H-passivated Si₀.₅Ge₀.₅(001)-(2×1) strained to the Si lattice constant (−2.0%), reaction SiH4(g) + H* → SiH3* + H2(g) (exchange with a surface group; the molecule's Si atom gives one of its own H atoms to the leaving group, and takes the surface's) at a surface Si atom, periodic surface cell, 2.36 nm² / ωB97M-V//r2SCAN+rVV10 with a CCSD(T) cluster correction (remark: not checked against measurements; one random arrangement of the alloy) / activation energy from the adsorbed state: 2.61 eV / transition state energy with respect to the isolated reactants: 2.35 eV / reverse reaction barrier relative to the adsorbed product state: 2.54 eV / overall barrier height, largest energy difference between any state and a later, higher one, counting desorption: 2.61 eV